DFT results

Crystal; Symmetry; System; Theory; Remark; Result
Ag2GeTe3; No. 36; -; r2SCAN meta-GGA; doubtful: the gap is so narrow that the bands may be inverted; hole mass (harmonic mean over directions) 0.251 m_e
Lu2NiZnO6; No. 12; -; DFT (PBEsol); -; volume 10.5 Å³/atom
AgCuHgGeSe4; Ama2; +2.4% uniaxial strain along [100], other dimensions held; CHGNet 0.3.0 (machine-learned potential); -; "energy relative to the unstrained cell 2.398 meV/atom; uniaxial stress, positive in tension 1.299 GPa"
MnPd2Li; Fm-3m; -; PBEsol+SOC; -; "density of states within about 0.2 eV of the Fermi level 0.298 states/eV per atom; largest spin moment on one atom 3.804 μB; largest orbital moment on one atom, in size 0.017 μB"